{"formula": "SnPtPd2", "sg": "No. 123", "case": "(001)-plane biaxial strain: -4.5%", "xc": "MACE-MPA-0 (machine-learned potential)", "total energy per atom referenced to zero strain [meV per atom]": 48.80, "mean in-plane stress (negative in compression) [GPa]": -11.30}
{"formula": "Hg5MgSe4Te2", "sg": "No. 156", "case": "(0001)-plane biaxial strain: -2%", "xc": "GGA-PBEsol", "total energy per atom referenced to zero strain [meV per atom]": 5.962, "mean in-plane stress (negative in compression) [GPa]": -1.583}
{"formula": "AlGaPAs", "sg": "No. 160", "case": "uniaxial [0001] strain of -3%", "xc": "GFN1-xTB (tight binding)", "total energy per atom referenced to zero strain [meV per atom]": 7.004, "axial stress under uniaxial loading (tensile positive) [GPa]": -3.369}
{"formula": "Mg3NSb", "sg": "No. 221", "case": "(001)-plane biaxial strain: -0.8%", "xc": "vdW-DF-cx", "total energy per atom referenced to zero strain [meV per atom]": 1.294, "mean in-plane stress (negative in compression) [GPa]": -1.480}
{"formula": "anticotunnite Li2O", "case": "uniaxial [010] strain of +0.5%", "xc": "rigid-ion Morse (force field)", "total energy per atom referenced to zero strain [meV per atom]": 0.079, "axial stress under uniaxial loading (tensile positive) [GPa]": 0.649}
{"formula": "PdNa2H6", "sg": "No. 225", "case": "uniaxial [001] strain of +2%", "xc": "MS0", "total energy per atom referenced to zero strain [meV per atom]": 0.574, "axial stress under uniaxial loading (tensile positive) [GPa]": 0.758}
{"formula": "HfFe4Si3", "sg": "No. 123", "case": "(001)-plane biaxial strain: -1%", "xc": "r²SCAN", "total energy per atom referenced to zero strain [meV per atom]": 3.505, "mean in-plane stress (negative in compression) [GPa]": -4.972}
{"formula": "ThK2Br6", "sg": "No. 162", "case": "uniaxial ε_[11-20] = +2%, ε_⊥ = 0", "xc": "PET-OMat-S+D3(BJ) (machine-learned potential)", "total energy per atom referenced to zero strain [meV per atom]": 0.905, "axial stress under uniaxial loading (tensile positive) [GPa]": 0.365}
{"formula": "Pb2SnCGe2", "sg": "No. 119", "case": "shear strain of +1.8% between the [001] and [110] directions", "xc": "MACE-MPA-0 (machine-learned potential)", "total energy per atom referenced to zero strain [meV per atom]": 0.708, "shear stress τ [GPa]": 0.481}
{"formula": "HfCuLiBr6", "sg": "No. 146", "case": "shear strain of +2.25% between the [1-100] and [0001] directions", "xc": "r2SCAN+D3(BJ)", "total energy per atom referenced to zero strain [meV per atom]": 0.235, "shear stress τ [GPa]": 0.125}
{"formula": "InAsS", "sg": "No. 11", "case": "uniaxial ε_[100] = +2.4%, ε_⊥ = 0", "xc": "r2SCAN+SOC", "total energy per atom referenced to zero strain [meV per atom]": 0.348, "axial stress under uniaxial loading (tensile positive) [GPa]": 0.403}
{"formula": "antiperovskite PbSr3O", "case": "(110)-plane biaxial strain: +1%", "xc": "GGA-PBEsol", "total energy per atom referenced to zero strain [meV per atom]": 1.714, "mean in-plane stress (negative in compression) [GPa]": 1.031}
{"formula": "CdSrAsI", "sg": "No. 166", "case": "ε_biax = +2% in the (0001) plane, all other strains zero", "xc": "r2SCAN+D3(BJ)", "total energy per atom referenced to zero strain [meV per atom]": 6.216, "mean in-plane stress (negative in compression) [GPa]": 1.465}
{"formula": "Sc3MgO", "sg": "No. 221", "case": "shear strain of +3% between the [110] and [001] directions", "xc": "SevenNet-l3i5 (machine-learned potential)", "total energy per atom referenced to zero strain [meV per atom]": 2.244, "shear stress τ [GPa]": 1.331}
{"formula": "2H-SiC", "sg": "P63mc", "case": "+2.25% shear strain between [11-20] and [1-100]", "xc": "EDIP (force field)", "total energy per atom referenced to zero strain [meV per atom]": 2.519, "shear stress τ [GPa]": 3.465}
{"formula": "NaBrF2", "sg": "P63/mmc", "case": "-1.5% uniaxial strain along [0001], other dimensions held", "xc": "GGA-PBEsol", "total energy per atom referenced to zero strain [meV per atom]": 0.911, "axial stress under uniaxial loading (tensile positive) [GPa]": -1.074}